Computed values

Nb$_{6}$MoCr (space group I4/mmm), (100)-oriented surface, 11.3 Å slab by hybrid DFT (HSE06) (remark: doubtful: it includes the strain energy of another functional's geometry) -> surface formation energy 2.51 J/m²